Computed values

According to HSE06, RuRhSn4 (I422) has a calculated Eg of 0.0 eV.
According to r2SCAN, SrNiCuAl (R3m) has a calculated Eg of 0.0 eV.
At the r2SCAN+D3(BJ)-ATM level, As5 In4 Y1 (I-4m2) shows a calculated Eg of 0.4 eV.
According to HSEsol, BiSc3In2N6 (P3m1) has a calculated Eg of 1.2 eV.